Simulation summary

formula; symmetry; method; remark; highest Γ-point phonon frequency [cm⁻¹]
TiTaCu2; P-6m2; EAM (force field); without LO-TO splitting; 264